Calculated properties

Task: estimate the DFT-r2SCAN result for an O atom (bonded to 2 In and 1 Zn; 2.79 Å from the defect) at an O vacancy holding two H (charge 0; as two H on metals; the missing O was bonded to 3 In and 1 Zn; nearest metals In at 2.1 Å, In at 2.1 Å, Zn at 2.3 Å, In at 2.5 Å and Zn at 2.9 Å) in amorphous 3:1:1 indium-gallium-zinc oxide (remark: not checked against measurements; a learned potential made the glass; with the core hole its sign may differ).
Answer: initial-state O 1s binding-energy shift (relative to its element's mean in the defect-free film) -0.01 eV and initial-state O 1s binding-energy shift (relative to the same atom without the defect) -0.07 eV

Task: estimate the DFT-r2SCAN result for an O atom (bonded to 2 In and 1 Ga; 3.86 Å from the defect) at an O vacancy holding two H (charge 0; as two H on metals; the missing O was bonded to 1 In and 2 Ga; nearest metals Ga at 2.0 Å, Ga at 2.1 Å, In at 2.4 Å, In at 2.9 Å and Ga at 3.6 Å) in amorphous In-Ga oxide (In:Ga = 2:1) (remark: not checked against measurements; a learned potential made the glass; with the core hole its sign may differ).
Answer: initial-state O 1s binding-energy shift (relative to its element's mean in the defect-free film) -0.23 eV and initial-state O 1s binding-energy shift (relative to the same atom without the defect) -0.02 eV

Task: estimate the DFT-r2SCAN result for an O atom (bonded to 1 In, 1 Ga and 2 Zn; 2.60 Å from the defect) at an O vacancy holding one H (charge +1; as H on metal; the missing O was bonded to 2 Ga and 1 Zn; nearest metals Ga at 1.8 Å, Ga at 1.9 Å, Zn at 2.2 Å, Ga at 2.9 Å and Zn at 3.4 Å) in amorphous 1:3:2 indium-gallium-zinc oxide (remark: not checked against measurements; a learned potential made the glass; without the cell's charged background, about 0.2 eV higher per unit of positive charge; with the core hole its sign may differ).
Answer: initial-state O 1s binding-energy shift (relative to its element's mean in the defect-free film) 0.33 eV and initial-state O 1s binding-energy shift (relative to the same atom without the defect) 0.37 eV

Task: estimate the DFT-r2SCAN result for an O atom (of a hydroxyl; neighbours Ga at 1.97 Å (which has 5 O), In at 2.22 Å (6 O), In at 2.36 Å (6 O); H at 1.007 Å; 1.01 Å from the defect) at interstitial H (charge -1; as a hydroxyl; nearest metals Ga at 2.4 Å, In at 2.7 Å, Ga at 2.8 Å, Ga at 3.0 Å and Ga at 3.0 Å) in amorphous 3:2:1 indium-gallium-zinc oxide (remark: not checked against measurements; a learned potential made the glass; metals trap two of the electrons, and in HSE06 such forms are almost never as stable as charge +1; without the cell's charged background, about 0.2 eV higher per unit of positive charge; with the core hole its sign may differ).
Answer: initial-state O 1s binding-energy shift (relative to its element's mean in the defect-free film) 0.42 eV and initial-state O 1s binding-energy shift (relative to the same atom without the defect) 1.34 eV

Task: estimate the DFT-r2SCAN result for an O atom (bonded to 4 Zn; 2.50 Å from the defect) at interstitial H (charge -1; as H on metal; nearest metals Zn at 1.7 Å, In at 1.9 Å, Zn at 2.7 Å, Zn at 2.8 Å and Zn at 3.0 Å) in amorphous In-Zn-O with In:Zn = 1:5 (remark: not checked against measurements; a learned potential made the glass; usually not the lowest form at this charge; includes a lasting rearrangement of the glass; without the cell's charged background, about 0.2 eV higher per unit of positive charge; with the core hole its sign may differ).
Answer: initial-state O 1s binding-energy shift (relative to its element's mean in the defect-free film) -0.06 eV and initial-state O 1s binding-energy shift (relative to the same atom without the defect) -0.12 eV

Task: estimate the DFT-r2SCAN result for an O atom (bonded to 2 In, 1 Ga and 1 Zn; 3.10 Å from the defect) at an O vacancy (charge +2; the missing O was bonded to 2 In and 2 Zn; nearest metals Zn at 2.2 Å, Zn at 2.2 Å, Ga at 2.7 Å, In at 2.8 Å and In at 2.9 Å) in amorphous 1:1:4 indium-gallium-zinc oxide (remark: not checked against measurements; a learned potential made the glass; without the cell's charged background, about 0.2 eV higher per unit of positive charge; with the core hole its sign may differ).
Answer: initial-state O 1s binding-energy shift (relative to its element's mean in the defect-free film) 0.24 eV and initial-state O 1s binding-energy shift (relative to the same atom without the defect) 0.23 eV

Q: What does DFT-r2SCAN give for an O atom (bonded to 2 In and 1 Ga; 2.76 Å from the defect) at interstitial H (charge -1; as H on metal; nearest metals In at 2.0 Å, In at 2.0 Å, Ga at 2.6 Å, Zn at 3.2 Å and In at 3.3 Å) in amorphous 2:3:1 indium-gallium-zinc oxide (remark: not checked against measurements; a learned potential made the glass; usually not the lowest form at this charge; without the cell's charged background, about 0.2 eV higher per unit of positive charge; with the core hole its sign may differ)?
A: The initial-state O 1s binding-energy shift (relative to its element's mean in the defect-free film) is -0.29 eV and the initial-state O 1s binding-energy shift (relative to the same atom without the defect) is -0.04 eV.

Q: What does DFT-r2SCAN give for an O atom (bonded to 2 Ga and 1 Zn; 3.00 Å from the defect) at an O vacancy (charge 0; the missing O was bonded to 3 Ga; nearest metals Ga at 1.4 Å, Ga at 1.6 Å, Ga at 2.0 Å, Zn at 3.4 Å and Ga at 3.5 Å) in amorphous Ga-Zn-O with Ga:Zn = 2:1 (remark: not checked against measurements; a learned potential made the glass; with the core hole its sign may differ)?
A: The initial-state O 1s binding-energy shift (relative to its element's mean in the defect-free film) is 0.12 eV and the initial-state O 1s binding-energy shift (relative to the same atom without the defect) is 0.10 eV.

Q: What does DFT-r2SCAN give for an O atom (bonded to 3 Ga; 3.75 Å from the defect) at interstitial H (charge +1; as a hydroxyl; nearest metals Ga at 2.4 Å, Ga at 2.4 Å, Ga at 2.6 Å, Zn at 2.7 Å and Zn at 3.1 Å) in amorphous Ga-Zn oxide (Ga:Zn = 5:1) (remark: not checked against measurements; a learned potential made the glass; without the cell's charged background, about 0.2 eV higher per unit of positive charge; with the core hole its sign may differ)?
A: The initial-state O 1s binding-energy shift (relative to its element's mean in the defect-free film) is -0.02 eV and the initial-state O 1s binding-energy shift (relative to the same atom without the defect) is 0.47 eV.

Q: What does DFT-r2SCAN give for an O atom (bonded to 3 In; to 3 In and 1 Zn without the defect; 2.81 Å from the defect) at interstitial H (charge -1; as a hydroxyl; nearest metals Zn at 2.5 Å, Zn at 2.6 Å, Zn at 2.6 Å, In at 2.7 Å and In at 2.8 Å) in amorphous In-Zn-O with In:Zn = 2:1 (remark: not checked against measurements; a learned potential made the glass; it may ionize in a larger cell; metals trap two of the electrons, and in HSE06 such forms are almost never as stable as charge +1; without the cell's charged background, about 0.2 eV higher per unit of positive charge; with the core hole its sign may differ)?
A: The initial-state O 1s binding-energy shift (relative to its element's mean in the defect-free film) is -0.10 eV and the initial-state O 1s binding-energy shift (relative to the same atom without the defect) is -0.27 eV.

Q: What does DFT-r2SCAN give for an O atom (bonded to 2 Ga; to 1 In and 2 Ga without the defect; 3.71 Å from the defect) at an O vacancy holding two H (charge 0; as two H on metals; the missing O was bonded to 2 In and 1 Ga; nearest metals Ga at 1.9 Å, Ga at 2.7 Å, In at 2.9 Å, Ga at 3.2 Å and In at 3.3 Å) in amorphous In-Ga-O with In:Ga = 1:2 (remark: not checked against measurements; a learned potential made the glass; with the core hole its sign may differ)?
A: The initial-state O 1s binding-energy shift (relative to its element's mean in the defect-free film) is -0.20 eV and the initial-state O 1s binding-energy shift (relative to the same atom without the defect) is -0.52 eV.

Q: What does DFT-r2SCAN give for an O atom (bonded to 1 Ga and 3 Zn; 2.76 Å from the defect) at an O vacancy holding two H (charge 0; as one H on metal and a hydroxyl; the missing O was bonded to 2 In and 1 Ga; nearest metals Ga at 1.9 Å, In at 2.3 Å, In at 2.5 Å, Zn at 3.2 Å and Zn at 3.8 Å) in amorphous 5:1:6 indium-gallium-zinc oxide (remark: not checked against measurements; a learned potential made the glass; it may ionize in a larger cell; with the core hole its sign may differ)?
A: The initial-state O 1s binding-energy shift (relative to its element's mean in the defect-free film) is 0.75 eV and the initial-state O 1s binding-energy shift (relative to the same atom without the defect) is 0.00 eV.

Task: estimate the DFT-r2SCAN result for an O atom (bonded to 1 In, 1 Ga and 2 Zn; 3.47 Å from the defect) at an O vacancy (charge +2; the missing O was bonded to 1 Ga and 2 Zn; nearest metals Zn at 2.4 Å, Zn at 2.5 Å, Ga at 3.0 Å, Zn at 3.1 Å and Ga at 3.3 Å) in amorphous 1:1:2 indium-gallium-zinc oxide (remark: not checked against measurements; a learned potential made the glass; without the cell's charged background, about 0.2 eV higher per unit of positive charge; with the core hole its sign may differ).
Answer: initial-state O 1s binding-energy shift (relative to its element's mean in the defect-free film) -0.10 eV and initial-state O 1s binding-energy shift (relative to the same atom without the defect) 0.00 eV

Q: What does DFT-r2SCAN give for an O atom (bonded to 2 In and 1 Ga; 3.61 Å from the defect) at interstitial H (charge +1; as a hydroxyl; nearest metals Ga at 2.3 Å, Ga at 2.5 Å, Ga at 2.6 Å, Ga at 3.0 Å and Ga at 3.2 Å) in amorphous In-Ga-O with In:Ga = 1:5 (remark: not checked against measurements; a learned potential made the glass; without the cell's charged background, about 0.2 eV higher per unit of positive charge; with the core hole its sign may differ)?
A: The initial-state O 1s binding-energy shift (relative to its element's mean in the defect-free film) is -0.02 eV and the initial-state O 1s binding-energy shift (relative to the same atom without the defect) is 0.28 eV.

Task: estimate the DFT-r2SCAN result for an O atom (bonded to 3 In and 1 Ga; 3.20 Å from the defect) at interstitial H (charge +1; as a hydroxyl; nearest metals Ga at 2.4 Å, Ga at 2.5 Å, In at 2.6 Å, In at 2.6 Å and In at 2.7 Å) in amorphous In-Ga oxide (In:Ga = 1:1) (remark: not checked against measurements; a learned potential made the glass; without the cell's charged background, about 0.2 eV higher per unit of positive charge; with the core hole its sign may differ).
Answer: initial-state O 1s binding-energy shift (relative to its element's mean in the defect-free film) 0.34 eV and initial-state O 1s binding-energy shift (relative to the same atom without the defect) 0.03 eV

Task: estimate the DFT-r2SCAN result for an O atom (bonded to 3 Ga; 3.31 Å from the defect) at an O vacancy (charge +2; the missing O was bonded to 2 Ga and 1 Zn; nearest metals Ga at 1.9 Å, Zn at 2.1 Å, Ga at 2.6 Å, Ga at 3.4 Å and Ga at 3.4 Å) in amorphous 1:4:1 indium-gallium-zinc oxide (remark: not checked against measurements; a learned potential made the glass; includes a lasting rearrangement of the glass; without the cell's charged background, about 0.2 eV higher per unit of positive charge; with the core hole its sign may differ).
Answer: initial-state O 1s binding-energy shift (relative to its element's mean in the defect-free film) -0.03 eV and initial-state O 1s binding-energy shift (relative to the same atom without the defect) 0.07 eV